formula  symmetry  system  functional  remark  result
cubic Ni4InSn7 intermetallic  P-43m  -  hybrid DFT (HSE06)  -  incompressibility 92 GPa
Nb3Co4Cu  I4/mmm  -  MACE-MPA-0 (machine-learned potential)  without LO-TO splitting  highest optical phonon frequency at Γ 235 cm⁻¹
NaAcSeTe  R3m  -  DFT (r2SCAN)  without LO-TO splitting  highest optical phonon frequency at Γ 152 cm⁻¹
orthorhombic TaW3 intermetallic  Immm  (001) in-plane biaxial strain of +2%  DFT (PBEsol)  without LO-TO splitting  highest optical phonon frequency at Γ 211 cm⁻¹
triclinic Pt2SnPdSe8 (platinum tin palladium selenide)  P-1  -  HSE06+D3(BJ)  -  calculated E_gap 0.00 eV
tetragonal Ti2NiPd intermetallic  P4mm  -  EAM (force field)  doubtful: it relaxed to a cell whose proportions differ from the given one's by over 8%  lowest ω_opt(Γ) (< 0 if imaginary) 145.3 cm⁻¹
Mg4BiSbN6  Cm  -  DFT (PBEsol)  -  incompressibility 113 GPa
HfTi2N2  Immm  at 5 GPa  DFT (r2SCAN)  without LO-TO splitting  highest optical phonon frequency at Γ 627 cm⁻¹
Rb2Na2HgAs2  R-3m  -  DFT (LDA)  -  mean atomic volume 32.7 Å3/atom
tetragonal TiNbNi intermetallic  I4mm  -  AM05  -  density of states within about 0.2 eV of the Fermi energy 0.842 states/eV per atom; average Fermi velocity 3.307 10⁵ m/s; ħω_p (directional average) 4.498 eV; ħω_p,ab 4.454 eV; ħω_p,c 4.585 eV; (ρλ)_avg over directions 9.740 10⁻¹⁶ Ω m²
cubic MgRh2In intermetallic  Fm-3m  -  HISS  doubtful  average Fermi velocity 9.790 10⁵ m/s
hexagonal TiAg2 intermetallic  P6/mmm  -  LDA (VWN)  -  calculated E_gap 0.00 eV